First-principles data

1. monoclinic hafnia in P2_1/c, Nb_Hf center, charge +1: r2SCAN meta-GGA interatomic distance r(Nb–O) to the 7th closest O atom 2.23 Å, k_stretch(Nb–O) for the 7th nearest O -1.3 eV/Å²
2. indium gallium zinc oxide in R3m, Nb_Zn center, ordered model, charge +3: r2SCAN meta-GGA nearest-neighbor Nb–O distance (3 O atoms) 1.87 Å, Nb–O stretching force constant for the 3 nearest O neighbors 21.5 eV/Å², interatomic distance r(Nb–O) to the 4th closest O atom 1.88 Å, k_stretch(Nb–O) for the 4th nearest O 18.9 eV/Å², interatomic distance r(Nb–O) to the 5th closest O atom 2.36 Å, k_stretch(Nb–O) for the 5th nearest O -0.2 eV/Å²